r²SCAN+rVV10 run on HF-covered hexagonal La₂O₃(0001) (5.8 HF per nm², starting from the bare surface), 1.20 nm² slab cell (remark: a rebuilt layer, which a real surface needn't reach) finished: average Bader charge of added F bonded to 4 La, at least one of which lies more than 0.6 Å above it = -0.83 e, mean F–La bond distance for added F coordinated to 4 La and lying more than 0.6 Å below at least one of them = 2.491 angstrom
r²SCAN+rVV10 run on initially clean GaN(101̄0) with 2.0 adsorbed HBr molecules per nm², 0.99 nm² slab cell finished: q_H from Bader charge analysis, averaged over added H with 1 N in the first coordination shell = 0.40 e, mean H-N bond distance for added H coordinated to 1 N = 1.024 angstrom